First-principles data

Compound & Symmetry & Case & Functional & Remark & Calculated band gap [eV] & measured \\
\hline
Na$_{2}$ZnSiTe$_{4}$ & I$\bar{4}$ & at a pressure of 2 GPa & TASK & - & 2.1 & - \\
MgPtO$_{3}$ & P6$_{3}$22 & - & DFT-HSE06 & - & 3.6 & - \\
CuPt-ordered Ga$_{2}$PAs & - & at a pressure of 2 GPa & HSE06@PBE & - & 1.9 & GaP0.5As0.5 (alloy, F-43m) at ambient pressure: band gap = 2.05 eV \\
Al3BAs3Sb & Amm2 & -2% uniaxial strain along [001] & DFT-HSE06 & - & 1.4 & - \\
CoAu3 & Pm-3m & on the lattice of CoPt3 & DFT-r2SCAN & - & 0.0 & - \\
K$_{2}$SI$_{3}$Br$_{3}$ & Fmm2 & (001) in-plane biaxial strain of +0.8% & DFT (LDA) & - & 0.0 & - \\
Cr7Ge & Pm-3 & - & DFT-PBEsol & - & 0.0 & - \\
Ti$_{4}$NbW$_{3}$Cu$_{4}$ & Amm2 & - & DFT-HSE06 & - & 0.0 & - \\
MgSi$_{2}$ & P4$_{2}$/mnm & - & DFT-HSE06 & - & 0.0 & - \\
Mg$_{6}$RhPt$_{5}$ & Cmmm & - & BEEF-vdW & - & 0.0 & - \\
cinnabar (HgS) & P3221 & at 2 GPa & r2SCAN+D3(BJ) & doubtful: two programs disagree under rev-vdW-DF2 & 1.4 & HgS (red HgS, P3121) at ambient pressure: band gap = 2.1 eV \\
As$_{2}$Se$_{3}$S & Cm & fixed Sb$_{2}$Se$_{3}$S cell & RS-DDH & - & 0.8 & - \\